At the r2SCAN level, the (100) surface of SrHfO3 in Pnma (5.8 Å film) shows a nearest-neighbor distance averaged over all atoms of 2.075 Å, a film thickness measured between the outermost atomic centers of 4.751 Å and a shortest interatomic distance of 1.930 Å.

At the PBEsol level, a (001)-oriented B1 scandium mononitride surface (13.4 Å slab) shows a nearest-neighbor distance averaged over all atoms of 2.196 Å, a film thickness measured between the outermost atomic centers of 11.08 Å and a shortest interatomic distance of 2.166 Å.

At the PBEsol level, a (001) film of TiC (about 13 Å thick, with Zr for the outermost Ti) shows a nearest-neighbor distance averaged over all atoms of 2.135 Å, a thickness d from the bottommost to the topmost atom of 11.03 Å and a nearest-neighbor distance between a substituted site and the rest of the film of 2.150 Å.

According to PBE, a (110)-oriented chalcopyrite copper aluminum telluride surface (4.3 Å slab) has a nearest-neighbor distance averaged over all atoms of 2.558 Å, a film thickness measured between the outermost atomic centers of 3.155 Å and a shortest interatomic distance of 2.515 Å.

At the PBE level, the (001) surface of B20 MnSi in P213 (4.5 Å film) shows a nearest-neighbor distance averaged over all atoms of 2.359 Å, a film thickness measured between the outermost atomic centers of 3.053 Å and a shortest interatomic distance of 2.331 Å.

At the PBEsol level, the (110) surface of CsRb3 in Fm-3m (4.0 Å film) shows a nearest-neighbor distance averaged over all atoms of 4.866 Å, a film thickness measured between the outermost atomic centers of 0.000 Å and a shortest interatomic distance of 4.825 Å.

According to PBEsol, a (11-20)-oriented WRu surface in R-3m, rhombohedral (4.1 Å slab) has a nearest-neighbor distance averaged over all atoms of 2.500 Å, a film thickness measured between the outermost atomic centers of 2.450 Å and a shortest interatomic distance of 2.392 Å.

According to PBE+D3(BJ), a sheet of In4Te2SeS in Pm (2 layers) has a nearest-neighbor distance averaged over all atoms of 2.670 Å, a thickness d from the bottommost to the topmost atom of 14.30 Å and an average interlayer distance d of 8.542 Å.

At the PBE level, the (110) surface of monoclinic Nb6C5 in C2/m (9.1 Å film) shows a nearest-neighbor distance averaged over all atoms of 2.092 Å, a film thickness measured between the outermost atomic centers of 8.024 Å and a shortest interatomic distance of 2.029 Å.

According to PBEsol, a (110)-oriented rocksalt scandium phosphide surface (7.4 Å slab) has a nearest-neighbor distance averaged over all atoms of 2.552 Å, a film thickness measured between the outermost atomic centers of 5.760 Å and a shortest interatomic distance of 2.505 Å.

At the PBEsol level, a (010)-oriented TiNbO4 surface in Pnc2, orthorhombic (9.3 Å slab) shows a nearest-neighbor distance averaged over all atoms of 1.864 Å, a film thickness measured between the outermost atomic centers of 9.146 Å and a shortest interatomic distance of 1.794 Å.

At the PBE+D3(BJ) level, a sheet of Be2PI in R3m (2 layers) shows a nearest-neighbor distance averaged over all atoms of 2.171 Å, a thickness d from the bottommost to the topmost atom of 9.952 Å and an average interlayer distance d of 6.591 Å.

According to PBE, the (001) surface of austenite (iron) (5.2 Å slab) (remark: not the ground state) has a nearest-neighbor distance averaged over all atoms of 2.471 Å, a film thickness measured between the outermost atomic centers of 3.881 Å and a shortest interatomic distance of 2.471 Å.

According to PBE, a (110)-oriented beta-lutetium pyrosilicate surface (5.3 Å slab) has a nearest-neighbor distance averaged over all atoms of 1.739 Å, a film thickness measured between the outermost atomic centers of 4.120 Å and a shortest interatomic distance of 1.630 Å.

According to PBE, the (110) surface of Mo (molybdenum) (13.4 Å slab) has a nearest-neighbor distance averaged over all atoms of 2.679 Å, a film thickness measured between the outermost atomic centers of 11.00 Å and a shortest interatomic distance of 2.651 Å.

According to PBEsol, a 2D sheet of SbVTe4 has a nearest-neighbor distance averaged over all atoms of 2.725 Å, a thickness d from the bottommost to the topmost atom of 3.416 Å, an a-axis length of 3.666 Å, a b-axis length of 7.243 Å and a mean interatomic distance between tellurium and its 3 nearest neighbouring atoms of 2.824 Å.

According to PBEsol, a (100)-oriented SiGeO4 surface in P21, monoclinic (4.4 Å slab) (remark: doubtful) has a nearest-neighbor distance averaged over all atoms of 1.664 Å.

At the PBE level, the (100) surface of LiSc2Ga2 in P4/mbm (13.7 Å film) shows a nearest-neighbor distance averaged over all atoms of 2.724 Å, a film thickness measured between the outermost atomic centers of 12.41 Å and a shortest interatomic distance of 2.657 Å.

At the LDA level, the (001) surface of PdSe2 (palladium diselenide) in Pa-3, cubic (9.2 Å slab) shows a nearest-neighbor distance averaged over all atoms of 2.439 Å, a film thickness measured between the outermost atomic centers of 7.651 Å and a shortest interatomic distance of 2.380 Å.

According to PBEsol, the (10-10) surface of h-ZrRuP in P-62m (5.6 Å film) has a nearest-neighbor distance averaged over all atoms of 2.495 Å, a film thickness measured between the outermost atomic centers of 4.322 Å and a shortest interatomic distance of 2.407 Å.

At the PBEsol level, a (100)-oriented SrCuMnAs2 surface in I-4m2, tetragonal (6.0 Å slab) shows a nearest-neighbor distance averaged over all atoms of 2.534 Å, a film thickness measured between the outermost atomic centers of 4.343 Å and a shortest interatomic distance of 2.317 Å.

At the PBE level, a (001)-oriented CrB-type calcium monosilicide surface (3.9 Å slab) shows a nearest-neighbor distance averaged over all atoms of 2.675 Å, a film thickness measured between the outermost atomic centers of 2.081 Å and a shortest interatomic distance of 2.327 Å.

According to PBEsol, Au2S3 in Fdd2 (remark: doubtful) has a nearest-neighbor distance averaged over all atoms of 2.363 Å and a shortest interatomic distance of 2.361 Å.

At the PBE+D3(BJ) level, a sheet of In3GaSe4 in Cm (2 layers) shows a nearest-neighbor distance averaged over all atoms of 2.588 Å, a thickness d from the bottommost to the topmost atom of 13.62 Å and an average interlayer distance d of 8.256 Å.